Calculated properties

## PdRhLiGe (F-43m, no. 216)
phonons alone in r²SCAN, at 300 K results
mean free path of electrons at 300 K in r2SCAN: 18.9 nm

## InPd3 (Pmmn, no. 59)
phonons alone in r²SCAN, at 300 K results
mean free path of electrons at 300 K in r2SCAN: 23.3 nm